Computed values

formula, symmetry, system, method, result
Sr2AgGe2(001) slab, C2/m, t_film = 9.8 Å, PBEsol, average DOS within approximately ±0.2 eV of the Fermi level 0.664 states/eV per atom
Sc2PdAg, Fm-3m, "(110) surface, 4.7 Å film", r2SCAN+rVV10+SOC, average DOS within approximately ±0.2 eV of the Fermi level 0.929 states/eV per atom
VPt4, I4/m, "(110) surface, 4.3 Å film", rMS-RPBEl, average DOS within approximately ±0.2 eV of the Fermi level 1.514 states/eV per atom
InSn3, P-6m2, -, r2SCAN, average DOS within approximately ±0.2 eV of the Fermi level 0.449 states/eV per atom; average v_F 11.46 10⁵ m/s